Calculated properties

With r2SCAN, we obtain for an O atom (neighbours Ga at 1.86 Å (which has 4 O), Zn at 1.91 Å (4 O), Zn at 2.10 Å (5 O), Ga at 2.29 Å (5 O); 2.37 Å from the defect) at an O vacancy (charge +2; the missing O was bonded to 2 In, 1 Ga and 1 Zn; nearest metals Ga at 2.2 Å, Zn at 2.4 Å, In at 2.4 Å, In at 3.0 Å and Zn at 3.4 Å) in amorphous InGaZnO4 (remark: such values missed their lab check; a learned potential made the glass) an electric quadrupole coupling constant C_Q of the O-17 nucleus of -3.16 MHz and a quadrupolar asymmetry of 0.47.